First-principles data

We ran a calculation of effective masses (r2SCAN on HSE06's structure, without spin-orbit coupling) on double perovskite O6Sr2TeZn (No. 87) and found that its mean hole effective mass m_h* is 2.24 mₑ, its DOS effective mass of electrons m_de is 0.35 mₑ, its effective electron mass m_n* in the direction of lowest mass is 0.33 mₑ, its maximum directional electron effective mass is 0.36 mₑ, its splitting between the lowest and next conduction bands at the conduction band minimum is 3.68 eV and its hole DOS mass is 3.89 mₑ.

When BiLaO2Se (No. 107) is calculated with r2SCAN+rVV10, the calculated band gap is 1.9 eV.